DFT results

Within ωB97M-V//ωB97X-D3(BJ), the gas-phase dissociation RuI2(CO)2 → RuI2(CO) + CO (remark: not checked against measurements) is found to have a bond dissociation energy at 0 K of 1.58 eV. the reaction SiFI3(g) → SiI3(g) + F(g) was studied in r²SCAN-D4//ωB97X-D3(BJ) (remark: not checked against measurements), where its bond dissociation energy at 0 K equals 5.97 eV.